Calculated properties

When intermetallic BaPtPdAl2 (110) (Cmme) (4.5 Å thick layer) is calculated with r2SCAN+SOC (remark: doubtful), the DOS within ~0.2 eV of EF is 0.488 states/eV per atom.
We ran HSE06 on intermetallic Mg2ScSn3 (100) (Cmmm) (9.0 Å thick layer) and found that its DOS within ~0.2 eV of EF is 0.440 states/eV per atom.
When intermetallic AgIn4 (001) (I4/m) (9.8 Å thick layer) is calculated with HISS (remark: doubtful: the cells may differ in a second way, such as a distortion that only some of them made, so their differences needn't come from the stated change), the DOS within ~0.2 eV of EF is 0.332 states/eV per atom.
We ran PBEsol on the (10-10) surface of Mg2Pd3Sb (magnesium palladium antimonide) (P-3m1) (7.8 Å thick layer) and found that its DOS within ~0.2 eV of EF is 0.393 states/eV per atom.
When L10 VRh (101) (8.7 Å thick layer) is calculated with PBEsol, the DOS within ~0.2 eV of EF is 1.241 states/eV per atom.
When intermetallic Pd5Cu4 (I4/mmm) is calculated with r2SCAN+SOC, the DOS within ~0.2 eV of EF is 0.700 states/eV per atom.
We ran PBEsol on the (110) surface of NiAl5 (P4/mmm) (7.9 Å film) (remark: doubtful) and found that its DOS within ~0.2 eV of EF is 0.454 states/eV per atom.
When a (001)-cut slab of Ni4Au2Si7 (nickel gold silicide) (~8 Å thick, outermost Ni replaced by Pd) is calculated with r2SCAN, the DOS within ~0.2 eV of EF is 0.377 states/eV per atom.